Computed values

4H-carborundum (#186), migration of the O_C–Vac_C pair, path: the lowest for long-range travel within one plane, charge +2 by PBEsol (remark: not checked against measurements) -> migration energy ΔEm 3.72 eV
fluorite calcium difluoride, interstitial phosphorus diffusion, path: the lowest for long-range travel within one plane, charge -1 by r2SCAN (remark: not checked against measurements) -> migration energy ΔEm 0.19 eV
titanium trialuminide (TiAl3) (#139), vacancy-assisted gallium migration, substituting for Al, as a complex with a vacant Al site by r2SCAN (remark: not checked against measurements; an upper bound; activation energies built on it missed their lab check) -> Em in the (001) plane 1.03 eV, upper-bound activation energy for migration in three dimensions 1.35 eV, highest saddle-point energy for solute jumps, relative to the most stable solute–vacancy pair 0.87 eV
zirconium(III) nitride (ZrN) (#225), vacancy-assisted cobalt migration, substituting for Zr, as a complex with a vacant Zr site by r2SCAN (remark: not checked against measurements; activation energies built on it missed their lab check) -> Em (3D) 3.10 eV, highest saddle-point energy for solute jumps, relative to the most stable solute–vacancy pair 0.82 eV
diffusion of the Co self-interstitial along the Σ3 (112)[1-10] symmetric tilt grain boundary in fluorite CoSi2 by RPBE (remark: not checked against measurements; not relaxed in its magnetic state) -> Em along [1-10] 1.63 eV
molybdenum monophosphide (MoP) (#187), interstitial ruthenium diffusion by RPBE on r2SCAN geometries (remark: not checked against measurements) -> Em in the (001) plane 1.45 eV, Em (3D) 1.63 eV, dissolution energy of Ru at the rate-limiting saddle point (reference: bulk ruthenium) 6.72 eV
Al_ad on Al/Lu-terminated L1_2-Al3Lu(111), without surface reconstruction by r2SCAN (remark: this method missed its lab check on pure metals' adatoms; this ideal face wouldn't be stable in equilibrium) -> migration activation energy 0.79 eV
diffusion of the Si self-interstitial in bulk NiSi2 by r2SCAN (remark: this method missed its lab check; the defect's lowest form includes an antisite, and might come apart) -> activation barrier for migration 1.14 eV
ruthenium monoaluminide (RuAl) (#221), vacancy-assisted tungsten migration, substituting for Al, as a complex with a vacant Al site by PBEsol on r2SCAN geometries (remark: not checked against measurements; activation energies built on it missed their lab check) -> Em (3D) 4.46 eV, highest saddle-point energy for solute jumps, relative to the most stable solute–vacancy pair 4.46 eV
NbB2 (P6/mmm), Ru migration by the interstitial mechanism by HSE06 on r2SCAN geometries (remark: not checked against measurements; a hybrid on so coarse a k-mesh is unreliable in a metal) -> Em in the (001) plane 3.39 eV
diffusion of the As interstitial or interstitialcy along the Σ19 (331)[1-10] symmetric tilt grain boundary in diamond-cubic Si, charge state 0 by HSE06 (remark: not checked against measurements; may depend on the cell's width) -> Em along [11-6] 2.56 eV, lowest-direction migration energy relative to bulk 0.55 eV, migration barrier in the easiest direction minus the bulk's, plus the segregation energy -1.43 eV
hafnium(IV) oxide (HfO2) (#29), interstitial silicon diffusion, path: the lowest for long-range travel along one line, charge +4 by PBEsol (remark: not checked against measurements) -> migration energy ΔEm 1.85 eV
Zr4Al3 (P6/mmm), Zr-Al divacancy by RPBE (remark: the same calculation in r2SCAN missed its lab check on diffusion in compounds; a lower path may exist) -> Em along c 2.11 eV, c-axis diffusion activation energy Q, E_f + Em, stoichiometric composition at 300 °C 5.90 eV
vanadium(III) nitride (VN) (#187), interstitial cobalt diffusion by RPBE on r2SCAN geometries (remark: not checked against measurements) -> Em (3D) 2.50 eV, dissolution energy of Co at the rate-limiting saddle point (reference: bulk cobalt) 9.46 eV
moly disilicide (MoSi2) (#139), interstitial zinc diffusion by optB86b-vdW on r2SCAN geometries (remark: not checked against measurements) -> Em in the (001) plane 2.31 eV, Em (3D) 3.09 eV
aluminium arsenide (AlAs), interstitial chlorine diffusion, path: the lowest for long-range travel, charge +1 by PBEsol (remark: not checked against measurements) -> migration energy ΔEm 1.28 eV, migration volume (positive if pressure raises the barrier) 3.4 Å³, strain derivative of the migration barrier for biaxial strain in the (001) plane (tensile positive), minimum over orientations -37 meV/%, maximum ∂Em/∂ε_biax over orientations, (001) plane, tensile strain positive 29 meV/%, minimum strain derivative of the migration barrier over orientations, uniaxial stress along [110] (tensile strain positive) -18 meV/%, (∂Em/∂ε)_max over orientations, uniaxial stress along [110], tension positive 15 meV/%
columbium (Nb), migration of the Cu_Nb–Vac_Nb pair, path: the lowest for long-range travel by r2SCAN (remark: an unconfirmed saddle) -> migration energy ΔEm 1.00 eV
rock-salt TiC (Fm-3m), He migration by the interstitial mechanism, path: the lowest for long-range travel by RPBE (remark: not checked against measurements) -> migration energy ΔEm 0.36 eV, migration volume (positive if pressure raises the barrier) 1.2 Å³, strain derivative of the migration barrier for biaxial strain in the (001) plane (tensile positive), minimum over orientations -160 meV/%, maximum ∂Em/∂ε_biax over orientations, (001) plane, tensile strain positive 39 meV/%, minimum strain derivative of the migration barrier over orientations, uniaxial stress along [100] (tensile strain positive) -64 meV/%, (∂Em/∂ε)_max over orientations, uniaxial stress along [100], tension positive 96 meV/%
cuprite (red copper oxide), interstitial hydrogen diffusion, path: the lowest for long-range travel, charge +1 by r2SCAN (remark: not checked against measurements) -> migration energy ΔEm 0.27 eV, migration volume (positive if pressure raises the barrier) 1.4 Å³, strain derivative of the migration barrier for biaxial strain in the (001) plane (tensile positive), minimum over orientations -14 meV/%, maximum ∂Em/∂ε_biax over orientations, (001) plane, tensile strain positive 3 meV/%, minimum strain derivative of the migration barrier over orientations, uniaxial stress along [110] (tensile strain positive) -5 meV/%, (∂Em/∂ε)_max over orientations, uniaxial stress along [110], tension positive 1 meV/%
diffusion of the Si self-interstitial along the coincidence interface of Si-terminated CoSi2(111) with two sheets of graphene, 3:7 coincidence cell, 10.9° rotation, graphene strained 0.1% and 0.1% by rev-vdW-DF2 (remark: the same calculation in r2SCAN missed its lab check; an idealized interface; the defect's lowest form includes an antisite, and might come apart) -> Em along [-101] 1.38 eV, Em along [1-21] 1.38 eV, lowest-direction migration energy relative to bulk -1.24 eV, migration barrier in the easiest direction minus the bulk's, plus the segregation energy -2.91 eV
monoclinic zirconium(IV) oxide (#14), migration of the Si_Zr–Vac_Zr pair, path: the lowest for long-range travel within one plane, charge -4 by PBEsol (remark: not checked against measurements) -> migration energy ΔEm 4.11 eV
adsorbed titanium atom on the Si/Ti-terminated (001) facet of TiSi2 in the C49 structure, without surface reconstruction by r2SCAN (remark: this method missed its lab check on pure metals' adatoms; its lowest form is Ti on Si's site plus Si adatom; a lower path may exist; uses lower magnetic states in which it wasn't relaxed; this ideal face wouldn't be stable in equilibrium) -> Em⊥, migration barrier perpendicular to the [100] direction 2.85 eV, activation energy for diffusion perpendicular to [100] (formation + migration), stoichiometric crystal at 300 °C 4.44 eV, saddle-point energy Esp for jumps transverse to [100], measured from the unreconstructed defect 2.28 eV
Si vacancy on the Pd/Si-terminated (10-10) surface of Fe2P-type Pd2Si, unreconstructed surface, lowest-energy termination by r2SCAN (remark: this method missed its lab check on pure metals' adatoms; the crystal distorts easily, so it may depend on the cell) -> migration barrier parallel to [001] 1.42 eV, effective diffusion barrier along [001], formation energy plus migration barrier, stoichiometric crystal at 300 °C 2.00 eV
diffusion of the Ni self-interstitial along the coincidence interface of Pnma NiSi(010) with two sheets of graphene, 4:21 coincidence cell, 12.6° rotation, graphene strained 2.4% and 1% by RPBE+D4 (remark: the same calculation in r2SCAN missed its lab check; an idealized interface; a path might leave an antisite behind; its dispersion energy is unsure) -> Em along [100] 0.62 eV, Em along [00-1] 0.62 eV, lowest-direction migration energy relative to bulk -1.31 eV, migration barrier in the easiest direction minus the bulk's, plus the segregation energy -2.62 eV
titanium(III) nitride (TiN) (#225), interstitial ruthenium diffusion by r2SCAN (remark: not checked against measurements) -> Em (3D) 0.67 eV, dissolution energy of Ru at the rate-limiting saddle point (reference: bulk ruthenium) 10.27 eV
surface La vacancy on La-terminated Al2La(100) (C15 structure), unreconstructed surface, lowest-energy termination by PBEsol (remark: the same calculation in r2SCAN missed its lab check on pure metals' adatoms; this ideal face wouldn't be stable in equilibrium) -> E_mig along the faster of two orthogonal surface directions 1.91 eV, diffusion barrier along the slower of two orthogonal surface directions 2.28 eV
Nb4N3 (I4/mmm), Cu migration by the interstitial mechanism by r2SCAN (remark: not checked against measurements; a lower path may be missing) -> Em in the (001) plane 3.65 eV, upper-bound activation energy for migration in three dimensions 4.99 eV, dissolution energy of Cu at the rate-limiting saddle point (reference: bulk copper) 6.60 eV
elemental rhodium (Rh), migration of the Ru_Rh–Vac_Rh pair, path: the lowest for long-range travel by r2SCAN -> migration energy ΔEm 2.08 eV
diffusion of the Si self-interstitial along the coincidence interface of B20 CoSi(001) with Ta-terminated WC-type TaN(0001), 8:21 heterointerface supercell, azimuthal angle 0°, misfit strain of -0.5% and -1.5% accommodated in TaN by RPBE (remark: the same calculation in r2SCAN missed its lab check; an idealized interface; a path might leave an antisite behind; not relaxed in its magnetic state; the interface was relaxed in a higher electronic state) -> Em along [100] 1.77 eV, Em along [010] 1.77 eV
zirconium boride (ZrB2) (#191), interstitial aluminum diffusion by optB86b-vdW on r2SCAN geometries (remark: not checked against measurements; a lower path may be missing) -> Em (3D) 4.05 eV, direct interstitial hopping barrier (no intermediate substitutional configuration) 0.44 eV
rutile GeO2 (P42/mnm), Ti migration by the vacancy mechanism, path: the lowest for long-range travel along one line, on Ge's site, paired with a vacancy of Ge, charge -4 by r2SCAN (remark: not checked against measurements) -> migration energy ΔEm 3.54 eV
Ta (Im-3m), Ru migration by the vacancy mechanism, path: the lowest for long-range travel, on Ta's site, paired with a vacancy of Ta by r2SCAN -> migration energy ΔEm 2.01 eV